First-principles data

| Compound | Space group | Theory | Result |
|---|---|---|---|
| hexagonal YAgSi | P-62m, no. 189 | r2SCAN | position of the reflectivity dip 580 nm; R at the reflectance dip 46 % |
| tetragonal CaCdF4 | P4/mmm, no. 123 | r2SCAN | ΔE_hull 2 meV/atom; E_coh per atom 4.48 eV/atom; calculated density 4.78 g/cm3 |
| monoclinic Ba5Au2O2 | C2/m, no. 12 | r2SCAN+rVV10 | ε′(633 nm) -2.7; imaginary part of the dielectric constant at a wavelength of 633 nm 5.2 |
| BaCoPuO5 | C2/c | r2SCAN+U | atomic volume 16.1 Å³ per atom |
| monoclinic Y2BeAlBO7 | P2_1, no. 4 | r2SCAN shifted to the HSE06 gap | optical absorption edge at 1 μm⁻¹ (direct transitions only) 6.94 eV; computed blueshift of the absorption onset from the bandgap 0.08 eV; optical absorption edge at 10 μm⁻¹ (direct transitions only) 7.56 eV; linear absorption coefficient (direct transitions, 589 nm) 0.00 per μm; ideal solar conversion efficiency of a 0.5 micron thick PV cell without phonon-assisted absorption 0.0 % |
| monoclinic Hf2AuGa3 | Cm, no. 8 | r2SCAN | elastic constant C44 82.3 GPa; elastic constant C55 58.5 GPa; elastic constant C66 72.8 GPa; elastic constant C15 -6.3 GPa; elastic constant C25 7.9 GPa; elastic constant C35 -6.3 GPa |
| hexagonal Y3Au5 | P-62m, no. 189 | r2SCAN | ε2^inter(3 eV) 7.7; ε2^inter(5 eV) 6.4 |
| TiMn4Sn | F-43m | r2SCAN | electric field gradient Vzz at Ti -1.46 ×10²¹ V/m²; ηQ(Ti) 0.00; magnitude of e²qQ/h at the Ti site 8.70 MHz; highest Ti NQR frequency 1.87 MHz; electric field gradient Vzz at Mn -5.12 ×10²¹ V/m²; ηQ(Mn) 0.52 |
| tetragonal Sr2LaMn2O7 | I4/mmm, no. 139 | r2SCAN+U | magnetic moment per atom 0.58 Bohr magnetons per atom |
| Na8SnSi6O18 | R-3m | r2SCAN | dNN(Si–O) 1.58 angstrom; dNN(Sn–O) 2.05 angstrom; dNN(Na–O) 2.25 angstrom |
| monoclinic palladium sulfite (PdSO3) | P2_1/m, no. 11 | r2SCAN+rVV10 | c-axis electron effective mass 0.28 m0; electron effective mass along [010] 0.35 m0 |
| BaBiO3 | Imma | r2SCAN | ħω_p 3.61 eV; RMS Fermi velocity 6.94 ×10⁵ m/s; ρλ 28.3 ×10⁻¹⁶ Ω m²; minimum plasma frequency 3.41 eV; ħω_p (max) 3.71 eV; resistivity scaling figure of merit ρλ for the best axis 26.2 ×10⁻¹⁶ Ω m² |
| monoclinic K3Sr2RhO6 | C2/m, no. 12 | r2SCAN | average Bader volume of K 18.9 Å3; average Bader volume of Sr 16.8 Å3; average Bader volume of Rh 11.0 Å3; average Bader volume of O 15.2 Å3 |
| Mg2CoGa3 | P63/mmc | r2SCAN | Co magnetic moment 0.51 μB |
| monoclinic Bi4MnS7 | C2/m, no. 12 | r2SCAN | electric field gradient Vzz at Mn -5.58 ×10²¹ V/m²; ηQ(Mn) 0.13; magnitude of e²qQ/h at the Mn site 44.6 MHz; highest Mn NQR frequency 13.3 MHz |
| CoPd2 | C2/m | r2SCAN | N(EF) 0.71 per eV per atom |
| tetragonal Rb4InSbBr12 | P4/mmm, no. 123 | r2SCAN+rVV10 | in-plane (ab) hole effective mass 0.99 m0 |
| orthorhombic Fe3Ni2Pd2 | Cmmm, no. 65 | r2SCAN | Fe 3d PDOS at EF (states/eV/Fe atom) 0.73; Ni 3d PDOS at EF (states/eV/Ni atom) 0.44; Pd 4d PDOS at EF (states/eV/Pd atom) 0.19 |
| trigonal Rb3Li2PuBr9 | P-3m1, no. 164 | HSE06 | computed minimum direct band gap 1.40 eV |
| tetragonal LaTi2Rh2 | I4/mmm, no. 139 | r2SCAN | La 5d orbital occupancy per atom 2.2; centroid of the occupied La 5d PDOS (EF = 0) -2.09 eV; La 4f orbital occupancy per atom 0.2; centroid of the occupied La 4f PDOS (EF = 0) -1.78 eV; Ti 3d orbital occupancy per atom 2.8; centroid of the occupied Ti 3d PDOS (EF = 0) -1.99 eV |
| orthorhombic Li2CaCdSb2 | Pmc2_1, no. 26 | r2SCAN | Bader partial charge averaged over Li sites 0.88 e; Bader partial charge averaged over Ca sites 1.40 e; Bader partial charge averaged over Cd sites 0.06 e; Bader partial charge averaged over Sb sites -1.62 e |
| trigonal Ti3NbC2As2 | P3m1, no. 156 | r2SCAN | electric field gradient Vzz at Nb -0.50 ×10²¹ V/m²; ηQ(Nb) 0.00; magnitude of e²qQ/h at the Nb site 3.84 MHz; highest Nb NQR frequency 0.640 MHz |
| monoclinic Cu3Au4Al2 | C2/m, no. 12 | r2SCAN | mean imaginary dielectric constant ε₂ due to interband transitions at wavelengths of 800 to 2500 nm 42 |
| HfMn4Ge6 | Fmm2 | r2SCAN | ħω_p 1.59 eV; RMS Fermi velocity 1.65 ×10⁵ m/s; ρλ 35.8 ×10⁻¹⁶ Ω m²; minimum plasma frequency 1.46 eV; ħω_p (max) 1.76 eV; resistivity scaling figure of merit ρλ for the best axis 32.2 ×10⁻¹⁶ Ω m² |